| formula | space group | theory | result |
|---|---|---|---|
| TlH2PO3 | Pna21 | r2SCAN | powder SHG coefficient 0.93 pm/V; max. d_SHG (all polarizations parallel) 1.31 pm/V; nonlinear optical Miller delta δ_M 0.117 pm/V |
| CaSiTeO6 | P312 | r2SCAN | powder SHG coefficient 2.15 pm/V; max. d_SHG (all polarizations parallel) 3.12 pm/V; nonlinear optical Miller delta δ_M 0.196 pm/V |
| W3MoSe4S4 | P3m1 | r2SCAN | powder SHG coefficient 3.43 pm/V; max. d_SHG (all polarizations parallel) 4.91 pm/V; nonlinear optical Miller delta δ_M 0.003 pm/V |
| BiAlO3 | R3m | r2SCAN | powder SHG coefficient 12.2 pm/V; max. d_SHG (all polarizations parallel) 17.4 pm/V; nonlinear optical Miller delta δ_M 0.152 pm/V |
| BaAu2F8 | I-4 | r2SCAN | powder SHG coefficient 0.60 pm/V; max. d_SHG (all polarizations parallel) 0.82 pm/V; nonlinear optical Miller delta δ_M 0.150 pm/V |
| Ca2LaSbO6 | Pc | r2SCAN | powder SHG coefficient 1.66 pm/V; max. d_SHG (all polarizations parallel) 2.31 pm/V; nonlinear optical Miller delta δ_M 0.075 pm/V |
| CaNb4O11 | P6322 | r2SCAN | powder SHG coefficient 0.00 pm/V; max. d_SHG (all polarizations parallel) 0.00 pm/V |
| ordered Mg0.75Cd0.25Te | P-43m | r2SCAN | powder SHG coefficient 15.3 pm/V; max. d_SHG (all polarizations parallel) 20.8 pm/V; real part of the refractive index 2.343; nonlinear optical Miller delta δ_M 0.169 pm/V |